First-principles data

crystal & symmetry & case & functional & remark & result \\
\hline
W/Ta(110) (single adatom) & - & - & r2SCAN+rVV10 & - & d(ad–Ta), shortest, most stable site 2.48 Å; adatom height at the lowest-energy site, relative to the outermost atom of the clean surface 1.67 Å; QTAIM (Bader) charge at the minimum-energy site -0.68 e; abs(μ$_{spin}$) on the adatom (Hirshfeld, lowest site) 0.00 Bohr magnetons \\
baddeleyite (ZrO$_2$) & - & oxygen-site nitrogen, q = +2, S = 1/2, 3-fold coordinated O site with a mean Zr–O distance of 2.09 Å, approximate C1 symmetry & DD-PBE0 on HSE06 geometries & - & total net spin on nitrogen atoms 0.77 electrons; total net spin on oxygen atoms 0.23 electrons; total net spin on zirconium atoms 0.01 electrons \\
β-Si$_3$N$_4$ & P6$_3$/m & oxygen-vacancy pair (O$_{N}$–v$_{N}$), most stable geometry for each charge state & HSE06 & the pair may not be bound; not checked against measurements & change in charged-state formation energy at E$_F$ = VBM, q = +2, hydrostatic ΔV/V = -1.5% -61 meV; change in charged-state formation energy at E$_F$ = VBM, q = +2, hydrostatic ΔV/V = +1.5% 42 meV; ΔE$_{form}$ (-2% biaxial strain, (001) plane, q = +2, E$_F$ at VBM) 103 meV; ΔE$_{form}$ (+2% biaxial strain, (001) plane, q = +2, E$_F$ at VBM) -298 meV; change in defect formation energy at -1% strain under uniaxial stress along [100] for charge state +2, most favorable orientation, Fermi level at the VBM -62 meV; change in defect formation energy at +1% strain under uniaxial stress along [100] for charge state +2, most favorable orientation, Fermi level at the VBM -97 meV \\
gas-phase reaction e + GaH$_3$(AsH$_3$) → GaH$_3$⁺ + AsH$_3$ + 2e (dissociative ionization, cation as a weakly bound fragment complex) & - & - & B2GP-PLYP-D3(BJ)//ωB97X-D3(BJ) & not checked against measurements & thermodynamic threshold energy at 0 K 10.55 eV \\
amorphous Al$_2$O$_3$ surface with an OH density of 7.2 nm⁻² & - & reaction O-H* + PCl3 → O-PCl2* + HCl, in-plane cell area 1.11 nm², pressure of the gas 10 Pa & transition-state theory on HSE06-D3(BJ)//r2SCAN+rVV10 & r2SCAN+rVV10 missed its lab check on sticking probabilities; a lower path may exist; one patch of a glass that a learned potential made; other bonds change too; the slab has a lower form & log10 of the reverse rate constant in s⁻¹ at 250 °C -5.8; log10 of the reactive uptake coefficient at 250 °C -5.8 \\
reaction TiF* + H* → Ti* + HF* on Al-terminated γ-TiAl(110) & - & - & r2SCAN+rVV10//rev-vdW-DF2 & the same calculation in rev-vdW-DF2 missed its lab check; the energy of spin polarization is rev-vdW-DF2's; the saddle is only one stage's, and another may be higher; DFT didn't follow the whole path; the slab's lower magnetic state isn't used; the top lies below the separated reactants or products & reaction barrier referenced to the separately adsorbed reactants 2.68 eV \\
4-layer stack of GaSe in AbbA BccB AbbA BccB stacking & - & stacking listed bottom to top, anions in uppercase & LDA & not checked against measurements & interplanar spacing across the van der Waals gap between layers 1 and 2 from the bottom 3.097 Å; interplanar spacing across the van der Waals gap between layers 2 and 3 from the bottom 3.096 Å; interplanar spacing across the van der Waals gap between layers 3 and 4 from the bottom 3.098 Å \\
N on O's site in amorphous In-Ga-Zn oxide (In:Ga:Zn = 5:1:3) & - & at an O site originally bonded to Zn at 1.99 Å, In at 2.08 Å, Zn at 2.12 Å, In at 2.19 Å & DD-PBE0 & a learned potential made the glass; not checked against measurements, and a related check on crystals missed; a single hole may be bound too weakly; one site in one model; may include the glass's own relaxation & effective U of the defect -0.16 eV \\
amorphous HfO2 with 6.7 OH per nm² & - & surface O atom (bonded to H and Hf, and to Sn of the adsorbate; donating an H bond to O; 1.7 Å below the adsorbate-free surface's top heavy atom; one of 2 alike) beside reacted Sn(NMe2)4 (turned into C8H25N4Sn (with H from the slab, on Hf and O)), coverage 0.84 per nm² & r2SCAN ΔSCF on r2SCAN+rVV10 geometries & its lab check passed, but had no case like this; one small patch, and a learned potential made the glass; other products may be lower & O 1s binding energy (referenced to the vacuum level of the adsorbate-free surface, calibrated to one measured line) 536.21 eV; O 1s core-level shift with respect to the substrate line 1.87 eV; initial-state contribution to the substrate-referenced oxygen 1s binding-energy shift 1.08 eV; final-state (screening) contribution to the O 1s binding energy shift from the substrate line 0.79 eV \\
cubic Rh & Fm-3m & compression ∥ [111], all other σ$_{ij}$ = 0 & r2SCAN & run without spin, though a magnetic state lies lower at the highest stress; past the first instability in r2SCAN & min. Rh-Rh distance at max. stress (neighbors defined at zero strain) 2.5 Å; maximum Rh-Rh distance at maximum stress among pairs that are neighbors at zero strain 2.88 Å \\
cyclo[CH$_2$CH$_2$CH$_2$CH$_2$CH]* → cyclo[CH$_2$CH$_2$CH$_2$CHCH]* + H* on Ni(111) & - & - & RPBE//rev-vdW-DF2 & - & forward barrier E$_a$,fwd, referenced to the adsorbed reactant 0.20 eV \\
the gas-phase ion-pair formation e⁻ + GaMe2F → GaMe2⁺ + F⁻ + e⁻ & - & - & CCSD(T)//ωB97X-D3(BJ) & not checked against measurements & thermodynamic threshold energy at 0 K 8.51 eV \\
gas-phase reaction Bi(NEtMe)3 + NH3 → Bi(NH2)(NEtMe)2 + HNEtMe & - & - & transition-state theory on r2SCAN-D4//PBE0-D3(BJ) & not checked against measurements; the barrier from the reactants' complex may be much higher & decadic logarithm of the rate per molecule (s⁻¹) at T = 200 °C with 100 Pa of the co-reactant -2.8; decadic logarithm of the rate per molecule (s⁻¹) at T = 300 °C with 100 Pa of the co-reactant -1.9; decadic logarithm of the rate per molecule (s⁻¹) at T = 400 °C with 100 Pa of the co-reactant -1.2 \\
hexagonal Sn$_3$Zr$_5$Si & P6$_3$/mcm & structure optimized with r2SCAN & r2SCAN + Boltzmann transport with a constant mean free path & this method missed its lab check; the bands' parts of the mean Hall coefficient nearly cancel, so unequal scattering could change even its sign; so anisotropic that a polycrystal's value can lie far from the mean & apparent carrier concentration from the magnitude of the mean Hall coefficient at 295 K 3.62 ×10²² cm⁻³; Hall mobility μ$_H$ at 295 K per nanometer of mean free path 0.736 cm²/(V s) \\
amorphous SiO$_2$ surface with an OH density of 4.1 nm⁻² & - & tetrakis(dimethylamido)hafnium adsorbed on a full inhibitor layer of methanesulfonic acid (bound by MeSO3H + OH* → CH3SO3* + H2O; 3.4 per nm²), less one molecule per cell,, lateral cell area: 1.45 nm² & optB88-vdW//r2SCAN+rVV10 & not checked against measurements; one patch of a glass that a learned potential made; the slab has a lower form & adsorption energy for molecular (undissociated) adsorption, negative if favourable -1.02 eV \\
α-AlF$_3$ (11-20) & - & reaction Al(Me2amd)* + 2 F* → Al vacancy + AlF2(Me2amd)(g) (Me2amd = N,N'-dimethylacetamidinate) at a top Al atom (originally bonded to 5 F), lateral cell area of 1.39 nm² & ωB97M-V//r2SCAN+rVV10 & not checked against measurements & ΔE$_{des}$ of the etch product 4.62 eV \\